Calculated properties

Pd12AuIn3 (space group P4/mmm), neutral Pd vacancy (site 3 of 5), 32-atom cell by r2SCAN -> density of states within about 0.4 eV of the Fermi level 0.738 states/eV per atom
Sc3BiN (space group R-3m) by HSE06 -> density of states within about 0.4 eV of the Fermi level 0.705 states/eV per atom
CoCuAl (space group P21/m), neutral V(Co), 24-atom host supercell by PBEsol -> density of states within about 0.4 eV of the Fermi level 0.735 states/eV per atom, spin polarisation near the Fermi level -45.53 %, net spin moment of the cell 8.289 μB, largest spin moment on one atom 1.330 μB
Y3Fe2Ge7 (space group P2/m), neutral V(Ge) (site 2 of 4), 24-atom host supercell by r2SCAN -> density of states within about 0.4 eV of the Fermi level 0.561 states/eV per atom, spin polarisation near the Fermi level -23.54 %, net spin moment of the cell 6.853 μB, largest spin moment on one atom 2.090 μB
Sr3Rh8B6 (space group Fmmm), Ga(B) (5-fold site), 1 out of 12 by PBEsol -> density of states within about 0.4 eV of the Fermi level 0.282 states/eV per atom
NbCrPt6 (space group P4/mmm), neutral O(i), 32-atom host supercell by HSE06 -> density of states within about 0.4 eV of the Fermi level 0.391 states/eV per atom, spin polarisation near the Fermi level 18.79 %, net spin moment of the cell 14.74 μB, largest spin moment on one atom 3.613 μB
CoPdGe4 (space group R-3m), neutral Pd-on-Co antisite, 24-atom cell by PBEsol (remark: doubtful: it relaxed to a cell whose proportions differ from the given one's by over 8%) -> density of states within about 0.4 eV of the Fermi level 0.379 states/eV per atom
Si5C7 (space group Pmm2), Bi(Si) (site 4 of 5), 1 out of 20 by r2SCAN -> density of states within about 0.4 eV of the Fermi level 0.137 states/eV per atom
FeIr3Ag2Rh10 (space group Pmm2), far configuration by BEEF-vdW -> density of states within about 0.4 eV of the Fermi level 1.317 states/eV per atom, spin polarisation near the Fermi level -0.92 %, largest spin moment on one atom 3.062 μB
FeZrAs2 (space group P4/nmm) by vdW-DF-cx -> density of states within about 0.4 eV of the Fermi level 0.620 states/eV per atom
ZrSe3, Sb(Se) (3-fold site) in a sheet, 4.17% Sb doping by r2SCAN (remark: doubtful: the cells may differ in a second way, such as a distortion that only some of them made, so their differences needn't come from the stated change) -> density of states within about 0.4 eV of the Fermi level 0.133 states/eV per atom
VRh2Ga (space group P4/mmm) by rev-vdW-DF2 -> density of states within about 0.4 eV of the Fermi level 0.669 states/eV per atom
Ni6In2C (space group Fm-3m), neutral C(i), 36-atom host supercell by HSE06 -> density of states within about 0.4 eV of the Fermi level 0.397 states/eV per atom
TaW3S4Se4 (space group Pmm2), Cl(Se) (next to 3 W), 1 out of 8 by GFN1-xTB (tight binding) -> density of states within about 0.4 eV of the Fermi level 0.237 states/eV per atom
Hf5Se4 (space group I4/m), Br(Se), 1 out of 12 by HSE06 -> density of states within about 0.4 eV of the Fermi level 0.318 states/eV per atom
Ba4Au5Ge3 (space group Cm), neutral V(Ge) (next to 3 Au and 1 Ge), 36-atom host supercell by HSE06 -> density of states within about 0.4 eV of the Fermi level 0.291 states/eV per atom
La9Al3N2 (space group P-3m1) by rev-vdW-DF2 -> density of states within about 0.4 eV of the Fermi level 0.833 states/eV per atom
IrNi2 (space group I4/mmm), Pt substituting for Ni, 1 in 18 by PBEsol -> density of states within about 0.4 eV of the Fermi level 1.670 states/eV per atom
Ta3Ir (space group Pm-3n) by OFR2 -> density of states within about 0.4 eV of the Fermi level 0.537 states/eV per atom
La5Pb3S (space group P63/mcm), neutral V(S), 36-atom host supercell by r2SCAN -> density of states within about 0.4 eV of the Fermi level 0.682 states/eV per atom
Ca4MgGa3 (space group P4/mmm), Al(Ga) (site 1 of 3), 1 out of 12 by HISS -> density of states within about 0.4 eV of the Fermi level 0.361 states/eV per atom
Ta2Si (space group I4/mcm) by SOGGA11 -> density of states within about 0.4 eV of the Fermi level 0.601 states/eV per atom
Pt2CuGa (space group P4/mmm), Au substituting for Pt, 25% Au by HSE06 -> density of states within about 0.4 eV of the Fermi level 0.189 states/eV per atom
WC-type NbN (space group P-6m2), Ag(Nb), 1 out of 27 by r²SCAN+SOC (remark: doubtful: the average over energy may be far from the value at the Fermi level itself, and can even change the other way) -> density of states within about 0.4 eV of the Fermi level 0.133 states/eV per atom